ordered Ga0.875Al0.125S (P3m1, no. 156), -0.5% uniaxial strain along [11-20]; PET-MAD-S 1.6+D3(BJ) (machine-learned potential); lowest optical phonon at the zone centre (negative if imaginary) 14.68 cm⁻¹
CdZn3Hg2S5Se (Cm, no. 8); PET-MAD-S 1.6 (machine-learned potential); lowest optical phonon at the zone centre (negative if imaginary) 12.49 cm⁻¹
MgAl2GeN4 (Pm, no. 6); SevenNet-0 (machine-learned potential); lowest optical phonon at the zone centre (negative if imaginary) 164.8 cm⁻¹
dizirconium silicide (I4/mcm, no. 140), +1.6% biaxial strain in the (001) plane; PET-OMat-S (machine-learned potential); lowest optical phonon at the zone centre (negative if imaginary) 137.0 cm⁻¹
Ba2SrMgS4 (P2/m, no. 10); DFT-PBEsol; lowest optical phonon at the zone centre (negative if imaginary) 46.00 cm⁻¹; mean electronic relative permittivity 5.366; long-wavelength refractive index (mean over directions) 2.316
Ti2AuC (R-3m, no. 166); DFT-PBEsol; lowest optical phonon at the zone centre (negative if imaginary) 90.87 cm⁻¹; resistivity from phonons at 300 K (in the basal plane) 34.65 μΩ cm; resistivity from phonons at 300 K (along c) 86.44 μΩ cm; electron-phonon coupling constant λ 0.661; electrons' mean free path at 300 K 2.947 nm
HfTiMnAu (P4mm, no. 99), on the lattice of HfTiMnNi; DFT-r2SCAN; lowest optical phonon at the zone centre (negative if imaginary) 124.3 cm⁻¹
FeSi-type ruthenium monosilicide (P213, no. 198), -3% uniaxial strain along [001]; DFT-PBEsol; lowest optical phonon at the zone centre (negative if imaginary) 159.1 cm⁻¹
rock-salt titanium(III) nitride, +2% biaxial strain in the (111) plane; DFT-HSE06; lowest optical phonon at the zone centre (negative if imaginary) 513.4 cm⁻¹
Ba3Ca2As4 (C2/m, no. 12); PET-MAD-S 1.6 (machine-learned potential); lowest optical phonon at the zone centre (negative if imaginary) 53.66 cm⁻¹
InGa2P3 (I-4m2, no. 119); DFT-r2SCAN; lowest optical phonon at the zone centre (negative if imaginary) 71.83 cm⁻¹; mean lattice thermal conductivity at 300 K 51.44 W/(m K); lattice thermal conductivity across the c axis at 300 K 58.03 W/(m K); mean lattice thermal conductivity at 300 K with a single isotope of each element 53.76 W/(m K)
Mo2RuCu (Cmmm, no. 65); DFT-HSE06; lowest optical phonon at the zone centre (negative if imaginary) 61.03 cm⁻¹
RbAgO2 (C2/c); r2SCAN+D3(BJ); lowest optical phonon at the zone centre (negative if imaginary) 67.74 cm⁻¹; mean electronic relative permittivity 3.690; long-wavelength refractive index (mean over directions) 1.921
NbRhSn half-Heusler; PET-MAD-S 1.6+D3(BJ) (machine-learned potential); lowest optical phonon at the zone centre (negative if imaginary) 192.2 cm⁻¹; mean lattice thermal conductivity at 300 K 14.96 W/(m K); mean lattice thermal conductivity at 300 K with a single isotope of each element 15.25 W/(m K)
ordered Cd0.25Hg0.5Zn0.25Te (P-4m2, no. 115), +2% biaxial strain in the (110) plane; DFT-r2SCAN; lowest optical phonon at the zone centre (negative if imaginary) 21.94 cm⁻¹
Cs3Au2Br (Immm); DFT-PBEsol; lowest optical phonon at the zone centre (negative if imaginary) 24.98 cm⁻¹; mean electronic relative permittivity 3.509; long-wavelength refractive index (mean over directions) 1.873